First-principles data

| Crystal | Space group | Method | Remark | ΔH_mix relative to Hf3Se4Te2 (C2/m) and Sn3Se4Te2 (C2/m) [meV atom⁻¹] |
|---|---|---|---|---|
| Hf2SnSe4Te2 | C2/m | LDA | doubtful: it includes the strain energy of another functional's geometry | 53.91 |